Computed values

| Formula | Case | Theory | Remark | Onset energy of the oxygen K-edge NEXAFS spectrum at the 0.25 Mb level [eV] | Centre of gravity of the oxygen K-edge X-ray absorption spectrum over 528–548 eV [eV] | X-ray energy at which the O K-edge absorption has its only peak [eV] |
|---|---|---|---|---|---|---|
| InGaZnO4 with an amorphous structure | O atom (of a hydroxyl; neighbours Ga at 2.01 Å (which has 5 O), Zn at 2.01 Å (4 O), Zn at 2.10 Å (5 O); H at 0.971 Å; 0.97 Å from the defect) at interstitial H (charge +1; as a hydroxyl; nearest metals Ga at 2.4 Å, Zn at 2.4 Å, Zn at 2.5 Å, Zn at 2.8 Å and Ga at 2.9 Å), broadened by 1 eV, energy scale aligned to the experimental peak of ZnO | r2SCAN with a full core hole | such values missed their lab check; a learned potential made the glass | 534.10 | 539.57 | 536.5 |